formula & symmetry & case & method & theoretical bandgap energy [eV] & observed \\
\hline
cubic Li2PtSb & F-43m & - & SCAN & 0.0 & - \\
orthorhombic lanthanum ditelluride (LaTe2) & Pmmn & - & HSE06 & 0.0 & - \\
Ga2O3 & Pbcn & +2% uniaxial strain along [001], other dimensions held & DD-r2SCANH & 5.2 & unstrained Ga2O3 (C2/m): band gap 4.8 eV \\
cubic CuInMg & F-43m & - & HSE06 & 0.0 & - \\
trigonal BGa2P3 & P3m1 & (0001) plane strained biaxially by -1.5% & HSE06 & 1.4 & - \\
trigonal PtS3TeZr & P3m1 & (0001) plane strained biaxially by -1% & HSEsol+SOC & 0.4 & - \\
tetragonal Mg4Sr & I4/m & - & HSE12 & 0.0 & - \\
MgHgIrCu3 & R3m & - & HSE06 & 0.0 & - \\
half-Heusler RhScTe & - & (001) plane strained biaxially by +2.25% & TPSSh & 0.8 & - \\
rhombohedral Be3MgS2Se2 & R3m & - & DD-r2SCANH & 3.5 & - \\
cubic manganese(II) hexafluorotitanate (MnTiF6) & Fm-3m & -2% strain applied along the [111] axis & DD-RSH-CAM & 8.4 & - \\
triclinic Ag2Hg2P2SSe7 & P1 & - & PBEsol+D3(BJ) & 0.9 & - \\
tetragonal O3Y2Zr & I4/mmm & same cell size and shape as Y2ZrN3 & PBEsol & 0.0 & - \\
tetragonal digallium tritelluride (Ga2Te3) & I41md & - & HSE06 & 1.7 & Ga2Te3 (defect zincblende, F-43m): band gap 1.35 eV \\
RbTlPb2Cl6 & R3 & - & DD-RSH-CAM+SOC & 3.5 & - \\
orthorhombic CdMgSSe & Pmm2 & under 0.5 GPa & PBEsol & 1.6 & - \\
ilmenite-type magnesium metasilicate & - & +3% strain applied along the [0001] axis & HSE06 & 7.9 & unstrained MgSiO3 (enstatite, Pbca): band gap 8.8 eV (300 K, normal-incidence specular reflectance) \\
wurtzite GaN & P63mc & +1% biaxial strain in the (10-10) plane & AM05 & 1.8 & unstrained GaN (wurtzite, P63mc): band gap 3.44 eV (300 K) \\
tetragonal GeO4Si & I-4 & - & HSE06 & 6.8 & - \\
tetragonal BaMg & P4/mmm & - & HISS & 0.0 & - \\
PdSeO4 & C2/c & - & HSE06 & 3.3 & - \\
Ag7Cu & Fm-3m & - & HSE06 & 0.0 & - \\
Mg2Hg5S7 & R3m & - & HSE06 & 1.0 & - \\
GaAl2BN4 & I-4 & -1% biaxial strain in the (001) plane & HSE06 & 4.4 & - \\
trigonal Hf2O6Sn & P-31m & - & HSE06 & 4.3 & - \\
rhombohedral Br6NaRb2Tl & R-3 & - & vdW-DF3-opt1 & 1.2 & - \\
rhombohedral AgScSeTe & R-3m & under 1 GPa & PBEsol & 1.0 & - \\
tetragonal CdK2O4Ti & I-4 & - & r2SCAN+D3(BJ)-ATM & 3.6 & - \\
Ti3AsN2 & P63/mmc & - & MS2 & 0.0 & - \\
orthorhombic Ga3NP2 & C222 & - & r2SCAN & 0.5 & - \\
AlNbO4 & Cmmm & +3% uniaxial strain along [100] & HSE06 & 2.9 & - \\
wurtzite GeSi & - & - & HSE06 & 1.0 & Si0.5Ge0.5 (alloy, amorphous): optical gap 1.43 eV (film, hydrogenated a-Si,Ge:H, about 50 at.% Ge, magnetron sputtered, Tauc plot) \\